{"formula": "Ru (ruthenium)", "sg": "P63/mmc", "case": "Ta randomly substituted for Ru, N_defects/N_sites = 6.2/100", "xc": "DFT (PBEsol)", "typical distance from Ta to the nearest Ta [Å]": 3.57, "typical distance from Ta to the nearest Ru [Å]": 2.64, "typical distance from Ru to the nearest Ru [Å]": 2.61}